Crystal & Symmetry & Case & experiment & Method & Remark & Result \\
\hline
LuScPt2Sb2 & P-4m2 & - & - & DFT-r2SCAN & - & net spin moment 0.00 μ_B/atom \\
Rb2HfO3 & Pnma & - & - & r2SCAN0 & - & high-frequency dielectric constant 2.47; lowest Γ-point optical vibrational wavenumber 14 cm⁻¹; highest zone-centre phonon wavenumber with the longitudinal-optical (LO) correction 822 cm⁻¹ \\
Mg3TaO2N2 & R-3m & - & - & r2SCAN, from the optical spectrum & - & Drude plasma frequency 3.92 eV \\
VMo8Fe & R3m & - & - & DFT-r2SCAN & - & volume per atom 15.1 A^3/atom \\
(-111) Cs4Te3SeS2 surface & P1 & - & - & r2SCAN+rVV10 & - & E_surf 0.27 J/m^2 \\
Li4Cu3 & P6/mmm & - & - & DFT-r2SCAN & - & volume per atom 14.2 A^3/atom \\
NiGa2S4 & P-3m1 & - & - & r2SCAN+rVV10 & - & volume per atom 19.4 A^3/atom \\
Pt3Sn2Bi & Cmcm & - & - & DFT-r2SCAN & - & calculated electronic band gap 0.00 eV \\
Rb3Sc(BO3)2 & Fd-3m & - & - & DFT-r2SCAN & - & mass density 3.04 g cm⁻³; E_compound − E_competing phases 45 meV per atom; E_coh per atom 5.55 eV/atom \\
BaSrZr2S6 & Pmc2_1 & - & - & r2SCANh & - & high-frequency dielectric constant 7.46; lowest Γ-point optical vibrational wavenumber 52 cm⁻¹; highest zone-centre phonon wavenumber with the longitudinal-optical (LO) correction 420 cm⁻¹ \\
Sr3MnV2O8 & P21 & - & - & r2SCAN+U & - & mass density 5.11 g cm⁻³; E_compound − E_competing phases 30 meV per atom \\
CsBSe2 & R-3c & temperature: 300 & - & Boltzmann equation in r2SCAN & - & mode-averaged phonon linewidth normalized by frequency at 300 K with the r2SCAN meta-GGA 37.0 % \\
CoO2 & Pa-3 & - & - & DFT-r2SCAN & - & net spin moment 0.33 μ_B/atom \\
NdCrB4 & Pbam & - & - & DFT-r2SCAN & 4f moments left out & site magnetic moment (max.) 1.84 Bohr magnetons; volume magnetization μ0M 0.00 T; absolute DOS spin polarization at EF 0.00 %; energy change from FM to the most stable non-FM ordering -263 meV per magnetic atom \\
Cs2Hg3Sb & Fmmm & - & - & DFT-r2SCAN & - & mass density 6.72 g cm⁻³; E_compound − E_competing phases 32 meV per atom; E_coh per atom 1.25 eV/atom; density of states at the Fermi energy 0.217 per eV per atom \\
Cs2Pd3PtSe6 & R-3m & - & - & r2SCAN+rVV10 & - & net spin moment 0.00 μ_B/atom \\
(001) WO3 surface & P2_1/c & - & - & r2SCAN+U & - & VBM depth below vacuum 8.09 eV \\
Cr2TiV2O10 & Pm & - & - & r2SCAN+U & - & E_form -2.54 eV/atom \\
SiC & Pa-3 & - & SiC (hexagonal (synthetic moissanite), P63mc): size of the birefringence 0.043 (single crystal, at 589 nm); SiC (moissanite, P63mc): refractive index 2.69 (single crystal) & r2SCANh, of the electrons alone, at long wavelengths & - & optical birefringence 0.000; index of refraction (n) 2.984 \\
NiTe & R3m & - & NiTe (NiAs type, P63/mmc): formation enthalpy -8.52 kcal/mol (298 K) & DFT-r2SCAN & - & E_form -0.16 eV/atom \\
CsSnSb & Pnma & - & - & DFT-r2SCAN & - & mass density 4.38 g cm⁻³; E_compound − E_competing phases 30 meV per atom; E_coh per atom 2.58 eV/atom \\
Hf2Al3C4 & P6_3/mmc & - & - & r2SCAN, for the best-conducting or the mean polarisation & - & photon energy at which the interband ε2 reaches 1 for the best-conducting or the mean polarization 1.66 eV; lowest plasmon energy for the most conductive or the average polarisation 1.44 eV \\
HgCd2ZnSb4 & P2_1 & temperature: 600, bands: hse06, carriers: holes, doping: 19 & - & AMSET without the carriers' screening of phonons (r2SCAN's bands fitted to HSE06's, with spin-orbit coupling) & - & S (AMSET, p = 10¹⁹ cm⁻³, T = 600 K) 262 μV K⁻¹; p-type PF_max (AMSET, 600 K) 26.8 μW/(cm K²); p-type PF_max (AMSET, best axis, 600 K) 38.6 μW/(cm K²); AMSET peak σS² along the most favorable axis divided by σS² along the least favorable axis at equal p-type doping and 600 K 2.0; ZT_max (p-type, T = 600 K, κph assumed) 0.87 \\
tetragonal perovskite PbTiO3 & - & - & - & r2SCAN with the gap of HSE06, with independent particles & - & film k at 633 nm 0.00; film RI at 633 nm 2.45 \\
Rb6PdGe4Cl24 & C2/m & - & - & DFT-r2SCAN & - & net spin moment 0.00 μ_B/atom \\
BaLa2TiO6 & Pc & - & - & DFT-r2SCAN & - & net spin moment 0.00 μ_B/atom \\
Ti6NbCN6 & R3m & spin-orbit: if heavy & - & DFT-r2SCAN & - & logarithmic average phonon frequency ω_log in r2SCAN, including any spin-orbit correction 31.1 meV; r2SCAN London penetration depth λL in the clean limit, including any SOC correction 43 nm; intrinsic coherence length ξ0 (r²SCAN, SOC-corrected where applicable) 28 nm; r2SCAN pairing gap variation over the Fermi surface, with spin-orbit correction if any 32 %; r2SCAN λ⟨ω²⟩ with spin-orbit correction where applied 1348 meV² \\
(02-21) Be2GaF7 surface & R-3 & - & - & DFT-r2SCAN & - & E_surf 0.67 J/m^2 \\
(01-15) Ta3N surface & R-3c & - & - & DFT-r2SCAN & - & E_surf 2.82 J/m^2 \\
Nb2Mo2C3 & Cmmm & - & - & DFT-r2SCAN & - & volume per atom 11.9 A^3/atom \\
Hf3Be2C4 & Pnnm & (110) surface & - & DFT-r2SCAN & - & WF 3.47 eV \\
Zr2NbC3 & P63/mmc & (10-12) surface & - & DFT-r2SCAN & - & WF 3.76 eV \\